First-principles data

interstitial O near SiO2 on polar GaN faces, 5.1 Å into the GaN from interface 2, the N face, (000-1), of GaN against SiO2, bonded to 4 Ga at charge +2, bonded to 3 Ga at charge -2 by HSE (remark: one site in one model; this method missed its lab check) => 14N isotropic hyperfine interaction at the main spin-bearing atom, charge state -1 23.7 MHz
missing O atom with N added, near the boundary of amorphous SiO2 on amorphous InGaZnO4, z = 6.3 Å into amorphous InGaZnO4, with z = 0 at interface 2 by HSE (remark: one site in one model; this method missed its lab check) => 14N isotropic hyperfine interaction at the main spin-bearing atom, charge state +2 31.2 MHz